Simulation summary

Formula & Symmetry & System & Functional & Remark & Result \\
\hline
bare θ-TaN(0001), ending in Ta & - & surface Ta atom (bonded to 6 N; 2.9 Å below the surface's top heavy atom; one of 12 alike) & RPBE ΔSCF on r2SCAN+rVV10 geometries & its lab check passed, but had no case like this; its calibration, in a metal, may not carry over & Ta 4f7/2 BE (vs. E$_F$, one-point calibration to experiment) 23.20 eV \\
aqueous-phase reaction of HF with the cyclic silicon nitride cluster Si(OH)$_2$NH(SiH$_2$NH) that breaks the Si–N bond of Si(OH)$_2$-NH & - & extra explicit H2O: 3, etchant: 1 mol/L, pathway: direct, no adduct & DLPNO-CCSD(T)/CBS//B3LYP-D4 plus ωB97M-V/SMD solvation & this method missed its lab check & free energy of the pre-reaction complex with respect to the isolated reactants at 25 °C 15.9 kJ/mol; ΔG(separated reactants → TS, 25 °C) for concerted Si–F formation and Si–N cleavage 28.6 kJ/mol; free energy of the product complex with respect to the isolated reactants at 25 °C -108.6 kJ/mol \\
the reaction Ru(C2H5)Cl(CO)3* → RuCl(CO)3* + C2H5* on Ru(0001) & - & - & harmonic transition-state theory on RPBE//rev-vdW-DF2 & a ligand is bound by another atom than usual; only an estimate, as no saddle converged & log10 of the forward rate constant in s⁻¹ at 200 °C -1.4; log10 of the forward rate constant in s⁻¹ at 300 °C 1.2; log10 of the forward rate constant in s⁻¹ at 400 °C 3.0 \\
Y3Pt2Ga9 & Immm & r2SCAN structure, axes a < b < c & LAK + Boltzmann transport with a constant mean free path & not checked against measurements & relative resistivity change in a transverse magnetic field (orbital effect, averaged over three axes, B times mean free path of 100 T nm) 1.9 %; relative resistivity change in a transverse magnetic field (orbital effect, averaged over three axes, B times mean free path of 1000 T nm) 49 %; orbital Δρ/ρ (B ∥ I, three-axis average, Bℓ = 100 T nm) 0.91 %; orbital Δρ/ρ (B ∥ I, three-axis average, Bℓ = 1000 T nm) 17 % \\